Computed values

Formula  Symmetry  Case  Method  Remark  Result
3C-silicon carbide  -  substitutional palladium on the silicon site (Pd_Si), defects of charge +2 at 1 × 10²⁰ cm⁻³, no scattering by free electrons or holes  r2SCAN + T-matrix and Boltzmann transport  this method missed its lab check on dopants that give free carriers; the defect's scattering is probably a little low; may not be converged in the phonon mesh  reduction of the lattice thermal conductivity at 300 K 59 %; added thermal resistivity at 300 K 2.9 m K/kW
tetragonal rutile stannic oxide  -  substitutional tungsten on the tin site (W_Sn), q = +2, defect density 1×10²⁰ cm⁻³, without phonon-carrier scattering, orientational average  HSE06 (partly with r2SCAN force constants) + T-matrix and Boltzmann transport  the same calculation in r2SCAN missed its lab check on dopants that give free carriers; the defect's scattering is probably a little low; the change in the bonds probably reaches beyond the atoms calculated  reduction of the lattice thermal conductivity at 300 K 31 %; added thermal resistivity at 300 K 9.6 m K/kW
zinc(II) oxide (ZnO)  -  substitutional antimony on the zinc site (Sb_Zn), q = +3, defect density 1×10²⁰ cm⁻³, without phonon-carrier scattering, orientational average  PBEsol (partly with r2SCAN force constants) + T-matrix and Boltzmann transport  the same calculation in r2SCAN missed its lab check on dopants that give free carriers; the defect's scattering is probably a little low; the change in the bonds probably reaches beyond the atoms calculated  reduction of the lattice thermal conductivity at 300 K 51 %; added thermal resistivity at 300 K 23 m K/kW
monoclinic HfO2  P21/c  H on O's site, threefold O site, charge -1, H relaxed off the site, no free-carrier scattering, 1e20 defects/cm³, averaged over directions  HSE06 (partly with r2SCAN force constants) + T-matrix and Boltzmann transport  the same calculation in r2SCAN missed its lab check on dopants that give free carriers; the defect's scattering is probably a little low; the change in the bonds probably reaches beyond the atoms calculated; the host's anharmonic force constants fit less well than usual; rough, as an atom is too loosely held to be harmonic  reduction of the lattice thermal conductivity at 300 K 25 %; added thermal resistivity at 300 K 26 m K/kW
monoclinic gallia  -  substitutional indium on the gallium site (In_Ga), octahedral Ga position, charge q = 0, defect density 1e20 cm⁻³, isotropic average  PBEsol (partly with r2SCAN force constants) + T-matrix and Boltzmann transport  the same calculation in r2SCAN missed its lab check; probably a little high, from the phonon mesh  reduction of the lattice thermal conductivity at 300 K 9.0 %; added thermal resistivity at 300 K 5.9 m K/kW
indium(III) phosphide (InP)  -  substitutional rhenium on the indium site (Re_In), charge state 0, 1×10²⁰ defects per cm³  PBEsol (partly with r2SCAN force constants) + T-matrix and Boltzmann transport  the same calculation in r2SCAN missed its lab check; from a small supercell, whose images affect the defect strongly  reduction of the lattice thermal conductivity at 300 K 47 %; added thermal resistivity at 300 K 17 m K/kW
indium gallium zinc oxide (ZnInGaO4)  R3m  substitutional silicon on the zinc site (Si_Zn), orientationally averaged, ordered configuration, 1×10²⁰ cm⁻³ defects in the +2 charge state, without scattering by free carriers  r2SCAN + T-matrix and Boltzmann transport  this method missed its lab check on dopants that give free carriers; the defect's scattering is probably a little low; the real, disordered material conducts heat much less well; probably a little high, from the phonon mesh  reduction of the lattice thermal conductivity at 300 K 28 %; added thermal resistivity at 300 K 15 m K/kW
beta-silicon nitride  -  substitutional antimony on the silicon site (Sb_Si), q = -1, Sb relaxed off-site to a vacancy–interstitial-like geometry, no electron–phonon scattering, defect density 1e20 cm⁻³, isotropic average  PBEsol (partly with r2SCAN force constants) + T-matrix and Boltzmann transport  the same calculation in r2SCAN missed its lab check on dopants that give free carriers; the defect's scattering is probably a little low; this method makes the pure crystal's conductivity far too high; a defect's relative effect may be much too large  reduction of the lattice thermal conductivity at 300 K 67 %
zinc-blende boron phosphide  -  substitutional molybdenum on the boron site (Mo_B), defects of charge -1 at 1 × 10²⁰ cm⁻³, no scattering by free electrons or holes  PBEsol (partly with r2SCAN force constants) + T-matrix and Boltzmann transport  the same calculation in r2SCAN missed its lab check on dopants that give free carriers; from a small supercell, whose images affect the defect strongly  reduction of the lattice thermal conductivity at 300 K 73 %; added thermal resistivity at 300 K 5.4 m K/kW
zinc-blende GeSi  -  substitutional boron on the germanium site (B_Ge), ordered model, q = -1, n_def = 1×10²⁰ cm⁻³, without phonon-carrier scattering  HSE06 (partly with r2SCAN force constants) + T-matrix and Boltzmann transport  the same calculation in r2SCAN missed its lab check on dopants that give free carriers; the real, disordered material conducts heat much less well  reduction of the lattice thermal conductivity at 300 K 40 %; added thermal resistivity at 300 K 5.1 m K/kW
C  Fd-3m  Ba on C's site, neutral, 1e20 defects/cm³  r2SCAN + T-matrix and Boltzmann transport  this method missed its lab check  reduction of the lattice thermal conductivity at 300 K 85 %; added thermal resistivity at 300 K 2.3 m K/kW
alpha-aluminium oxide  -  substitutional ruthenium on the aluminum site (Ru_Al), q = -1, defect density 1×10²⁰ cm⁻³, without phonon-carrier scattering, orientational average  HSE06 (partly with r2SCAN force constants) + T-matrix and Boltzmann transport  the same calculation in r2SCAN missed its lab check on dopants that give free carriers; the defect's scattering is probably a little low  reduction of the lattice thermal conductivity at 300 K 23 %; added thermal resistivity at 300 K 8.2 m K/kW
cubic BAs  F-43m  interstitial O, neutral, 1e20 defects/cm³  PBEsol (partly with r2SCAN force constants) + T-matrix and Boltzmann transport  the same calculation in r2SCAN missed its lab check; from a small supercell, whose images affect the defect strongly; rough, as an atom is too loosely held to be harmonic  reduction of the lattice thermal conductivity at 300 K 83 %; added thermal resistivity at 300 K 3.9 m K/kW
silicon (Si)  -  hafnium on a lattice site (Hf_Si), neutral, Hf relaxed off-center, defect concentration 1 × 10²⁰ cm⁻³  PBEsol (partly with r2SCAN force constants) + T-matrix and Boltzmann transport  the same calculation in r2SCAN missed its lab check; from a small supercell, whose images affect the defect strongly  reduction of the lattice thermal conductivity at 300 K 71 %; added thermal resistivity at 300 K 19 m K/kW
bixbyite indium sesquioxide  -  substitutional chromium on the indium site (Cr_In), C2-symmetric In site, charge +1, 2 unpaired electrons, no free-carrier scattering, 1e20 defects/cm³  r2SCAN + T-matrix and Boltzmann transport  this method missed its lab check on dopants that give free carriers; the defect's scattering is probably a little low; leaves out scattering by the defect's spin or reorientation  reduction of the lattice thermal conductivity at 300 K 6.6 %; added thermal resistivity at 300 K 5.3 m K/kW
aluminum antimonide (AlSb)  -  hydrogen interstitial defect (H_i), defects of charge -1 at 1 × 10²⁰ cm⁻³, no scattering by free electrons or holes  HSE06 (partly with r2SCAN force constants) + T-matrix and Boltzmann transport  the same calculation in r2SCAN missed its lab check on dopants that give free carriers; the defect's scattering is probably a little low; rough, as an atom is too loosely held to be harmonic  reduction of the lattice thermal conductivity at 300 K 60 %; added thermal resistivity at 300 K 22 m K/kW
B3 aluminium phosphide  -  substitutional tin on the aluminum site (Sn_Al), defects of charge +1 at 1 × 10²⁰ cm⁻³, no scattering by free electrons or holes  r2SCAN + T-matrix and Boltzmann transport  this method missed its lab check on dopants that give free carriers; the defect's scattering is probably a little low  reduction of the lattice thermal conductivity at 300 K 56 %; added thermal resistivity at 300 K 12 m K/kW
germanium (Ge)  -  oxygen on a lattice site (O_Ge), off-site O (O_i-vacancy-like), q = -1, spin moment 1 μ_B per defect, n_def = 1×10²⁰ cm⁻³, carrier scattering not included  HSE06 (partly with r2SCAN force constants) + T-matrix and Boltzmann transport  the same calculation in r2SCAN missed its lab check on dopants that give free carriers; leaves out scattering by the defect's spin or reorientation; from a small supercell, whose images affect the defect strongly; rough, as an atom is too loosely held to be harmonic  reduction of the lattice thermal conductivity at 300 K 60 %; added thermal resistivity at 300 K 23 m K/kW
aluminum nitride (AlN)  -  nickel interstitial defect (Ni_i), charge state +2, 2 unpaired electrons, free-carrier scattering neglected, defect concentration 1 × 10²⁰ cm⁻³, directionally averaged  PBEsol (partly with r2SCAN force constants) + T-matrix and Boltzmann transport  the same calculation in r2SCAN missed its lab check on dopants that give free carriers; the defect's scattering is probably a little low; leaves out scattering by the defect's spin or reorientation  reduction of the lattice thermal conductivity at 300 K 56 %; added thermal resistivity at 300 K 4.1 m K/kW
wurtzite beryllia  -  substitutional chlorine on the oxygen site (Cl_O), q = +1, defect density 1×10²⁰ cm⁻³, without phonon-carrier scattering, orientational average  r2SCAN + T-matrix and Boltzmann transport  this method missed its lab check on dopants that give free carriers; the defect's scattering is probably a little low  reduction of the lattice thermal conductivity at 300 K 45 %; added thermal resistivity at 300 K 2.3 m K/kW
BN  F-43m  Co on B's site, charge -1, 3 unpaired electrons, no free-carrier scattering, 1e20 defects/cm³  r2SCAN + T-matrix and Boltzmann transport  this method missed its lab check on dopants that give free carriers; the defect's scattering is probably a little low; leaves out scattering by the defect's spin or reorientation  reduction of the lattice thermal conductivity at 300 K 57 %; added thermal resistivity at 300 K 1.6 m K/kW
MgO  Fm-3m  C on Mg's site, charge -2, 2 unpaired electrons, C relaxed off the site, like an interstitial beside a vacancy, no free-carrier scattering, 1e20 defects/cm³  PBEsol (partly with r2SCAN force constants) + T-matrix and Boltzmann transport  the same calculation in r2SCAN missed its lab check on dopants that give free carriers; the defect's scattering is probably a little low; leaves out scattering by the defect's spin or reorientation  reduction of the lattice thermal conductivity at 300 K 42 %; added thermal resistivity at 300 K 13 m K/kW
gallium(III) nitride (GaN)  -  substitutional strontium on the gallium site (Sr_Ga), q = -1, defect density 1×10²⁰ cm⁻³, without phonon-carrier scattering, orientational average  PBEsol (partly with r2SCAN force constants) + T-matrix and Boltzmann transport  the same calculation in r2SCAN missed its lab check on dopants that give free carriers; the defect's scattering is probably a little low; from a small supercell, whose images affect the defect strongly  reduction of the lattice thermal conductivity at 300 K 57 %; added thermal resistivity at 300 K 6.0 m K/kW
aluminum arsenide (AlAs)  -  substitutional hafnium on the aluminum site (Hf_Al), defects of charge +1 at 1 × 10²⁰ cm⁻³, no scattering by free electrons or holes  HSE06 (partly with r2SCAN force constants) + T-matrix and Boltzmann transport  the same calculation in r2SCAN missed its lab check on dopants that give free carriers; the defect's scattering is probably a little low  reduction of the lattice thermal conductivity at 300 K 72 %; added thermal resistivity at 300 K 26 m K/kW
gallium(III) arsenide (GaAs)  -  substitutional copper on the gallium site (Cu_Ga), defects of charge -2 at 1 × 10²⁰ cm⁻³, no scattering by free electrons or holes  r2SCAN + T-matrix and Boltzmann transport  this method missed its lab check on dopants that give free carriers; the defect's scattering is probably a little low; the change in the bonds probably reaches beyond the atoms calculated  reduction of the lattice thermal conductivity at 300 K 18 %; added thermal resistivity at 300 K 5.1 m K/kW